{"formula": "ScKTeS", "sg": "C2/m, No. 12", "xc": "WC", "heat of formation [eV/atom]": -1.6}